First-principles data

NiHf11O24 in P1 was studied in HSE, where its computed band gap equals 2.0 eV.

Within r2SCAN+D4, BSe in R3m is found to have a ΔH_f of -0.2 eV per atom.